{"formula": "ZrSi2", "sg": "Cmcm", "case": "r2SCAN structure, axes c < a < b", "xc": "HSE06 + Boltzmann transport with a constant mean free path", "remark": "the same calculation in r2SCAN missed its lab check; so anisotropic that a polycrystal's value can lie far from the mean", "apparent carrier concentration from the magnitude of the mean Hall coefficient at 295 K [×10²² cm⁻³]": 0.425, "Hall mobility per nanometre of carrier mean free path (T = 295 K) [cm²/Vs]": 6.07}
{"formula": "α-Si3N4", "sg": "P31c, No. 159", "case": "Au_i, growth conditions chosen to minimise the dopant's formation energy, Au chemical potential 0 eV referenced to the element", "xc": "r²SCAN with HSE06 band edges", "remark": "a lower state may be missing; an unsure finite-size correction; not checked against measurements", "defect formation energy ΔHD,q (q = -4, EF = EV) [eV]": 26.43, "defect formation energy ΔHD,q (q = -5, EF = EV) [eV]": 32.38}
{"formula": "B in place of one Si atom 2.1 Å below the Ru/Si-terminated CsCl-type RuSi(110) surface", "xc": "RPBE on rescaled rev-vdW-DF2 geometries", "remark": "the same calculation in rev-vdW-DF2 missed its lab check on pure metals", "substitutional impurity formation energy (μ_B set by gaseous BH3 minus 3/2 H2, μ_Si by bulk solid Si) [eV]": 0.77, "energy change on moving the impurity to this site from an equivalent site 4.2 Å below the surface [eV]": -0.04}
{"formula": "SiMe3(OMe) adsorbed on hydroxylated α-Al2O3(0001), with 15.3 bridging OH per nm²", "case": "associative (non-dissociative) adsorption at 0.73 nm⁻²", "xc": "r²SCAN+rVV10", "remark": "not checked against measurements", "adsorbate binding energy Eb (more negative = stronger binding) [eV]": -0.74}
{"formula": "InGaZnO4 (amorphous)", "case": "O atom (bonded to 3 In; 2.50 Å from the defect) at an O vacancy (charge 0; the missing O was bonded to 3 In and 1 Ga; nearest metals In at 1.7 Å, In at 2.2 Å, Ga at 2.2 Å, In at 2.3 Å and Ga at 3.5 Å)", "xc": "r²SCAN", "remark": "not checked against measurements; a learned potential made the glass; it may ionize in a larger cell; with the core hole its sign may differ", "initial-state O 1s core-level shift (CLS) from the mean O binding energy in the defect-free film [eV]": -0.07, "initial-state oxygen 1s core-electron binding energy minus that of the same atom without the defect [eV]": 0.35}
{"formula": "Si adatom on Ni/Si-terminated fluorite NiSi2(110)", "case": "without surface reconstruction", "xc": "GGA-PBEsol", "remark": "not checked against measurements; which defect holds an off-stoichiometry is unsure; this ideal face wouldn't be stable in equilibrium", "effective formation energy E_f,eff at T = 300 °C, referenced to the stoichiometric bulk [eV]": 0.03}
{"formula": "CHCO* → CH* + CO* on Ni(111)", "xc": "optB88-vdW//rev-vdW-DF2", "remark": "not checked against measurements", "reaction energy for separately adsorbed reactants and products [eV]": -0.88}
{"formula": "(101)-oriented α-cristobalite SiO2 with a single-silanol surface concentration of 4.9 × 10¹⁴ cm⁻²", "case": "surface O atom (bonded to H and Si, and to Hf of the adsorbate; donating an H bond to O; 0.1 Å below the adsorbate-free surface's top heavy atom) beside the adsorbed product of the step O-H* + HfI4 → O-HfI3* + HI, 0.61 nm⁻² coverage", "xc": "r²SCAN ΔSCF on r²SCAN+rVV10 geometries", "remark": "its lab check passed, but had no case like this; the product may have lower forms", "O 1s binding energy (referenced to the vacuum level of the adsorbate-free surface, calibrated to one measured line) [eV]": 539.15, "O 1s relative binding energy (substrate line set to zero) [eV]": 1.18, "initial-state part of BE(O 1s) − BE(substrate O 1s) [eV]": 1.28, "final-state contribution to the O 1s core-level shift relative to the substrate peak [eV]": -0.10}
{"formula": "loss of one H atom from adsorbed N2H4 to the Mo(110) surface, leaving NH2NH* and H*, at a CH2CHCH2 precoverage of 2.7 per nm²", "case": "in-plane cell area 1.12 nm²", "xc": "r²SCAN+rVV10//rev-vdW-DF2", "remark": "the same calculation in rev-vdW-DF2 missed its lab check on clean surfaces' barriers; any barrier to entering the layer is left out", "apparent activation barrier, referenced to the gas-phase reactant [eV]": -0.61}
{"formula": "Sn adatom on a free-standing 1H-WS2 monolayer containing a single top-layer S vacancy", "case": "at the site where it settles coming from above", "xc": "r²SCAN+rVV10", "Bader charge of Sn [e]": 0.48, "Sn magnetic moment (Hirshfeld) [Bohr magnetons]": 0.33, "net spin moment [Bohr magnetons]": 2, "shortest Sn–W interatomic distance [Å]": 2.98}
{"formula": "the reaction SiFI2* → SiI2* + F* on Si-terminated hexagonal MoSi2(10-11)", "xc": "harmonic transition-state theory on rev-vdW-DF2", "remark": "this method missed its lab check on barriers; the surface itself rearranges", "base-10 logarithm of the per-site reverse rate constant in s⁻¹ at 300 °C and unit coverages": 4.5}
{"formula": "Ti-site Fe dopant at a head-to-tail 90° domain wall on the (101) plane of tetragonal PbTiO3", "case": "defect coordinates (0.5, 0.5, 0.5) referred to the nonpolar parent cell, charge q = -1, wall coverage of one defect per 89 Å²", "xc": "r²SCAN+rVV10", "shortest bond length of Fe at its most favorable position at the domain wall [Å]": 1.84, "AIM charge of Fe (Bader partitioning) at its optimal site at the domain wall [e]": 1.82, "magnetic moment of Fe (at its best place at the wall) [μB]": 4.02, "shortest bond distance around Fe in the more stable domain [Å]": 1.84, "AIM charge of Fe (Bader partitioning) in the domain of lowest energy [e]": 1.82, "magnetic moment of Fe (in its preferred domain) [μB]": 4.02}